Crystal, Space group, Case, Method, Remark, Result
Mo, Im-3m, "cleavage through a sheet of Ge on Mo sites in the (100) plane, 2.52 Ge per nm² or 1 per 4 primitive cells of the plane, neutral cell, cut between atomic planes 1.58 Å apart", r2SCAN, r2SCAN probably overstates the clean faces' magnetism, unrelaxed separation energy at an opening displacement of 2.2 Å 5.695 J/m2; energy per unit area to pull the two halves far apart without relaxation 6.673 J/m2
amorphous indium zinc oxide with an atomic In:Zn ratio of 2:1, -, "In atom (with a share of the trapped electrons; neighbours O at 2.11, 2.17 and 2.18 Å; nearest metal In at 2.99 Å; 1.66 Å from the defect) at an O vacancy (charge 0; the missing O was bonded to 4 In; nearest metals In at 1.7 Å, In at 2.4 Å, In at 2.5 Å, In at 2.8 Å and Zn at 3.7 Å)", r2SCAN ΔSCF, not checked against measurements; a learned potential made the glass; includes a lasting rearrangement of the glass, In 3d core-level shift (CLS) from the mean In binding energy in the pristine film -0.26 eV